First-principles data

formula & space group & system & functional & average nearest-neighbour interatomic distance [angstrom] & mean bond length between the Al site and its 14 nearest neighbours [angstrom] \\
\hline
Al$_4$Ru$_2$CoCu & No. 38 & in the unit cell of Ti$_4$Ru$_2$CoCu & r²SCAN & 2.599 & 2.810 \\